Calculated properties

When an O atom (bonded to 3 In; 3.20 Å from the defect) at an O vacancy (charge +2; the missing O was bonded to 2 In and 1 Zn; nearest metals In at 2.1 Å, Zn at 2.2 Å, In at 2.6 Å, In at 3.3 Å and In at 3.4 Å) in amorphous In-Ga-Zn oxide (In:Ga:Zn = 10:1:1) is calculated with DFT-r2SCAN (remark: not checked against measurements; a learned potential made the glass; without the cell's charged background, about 0.2 eV higher per unit of positive charge; with the core hole its sign may differ), the initial-state contribution to the O 1s binding energy shift from the average over O atoms in the defect-free film is 0.20 eV and the O 1s binding energy shift without final-state effects, relative to the same atom in the absence of the defect is 0.19 eV.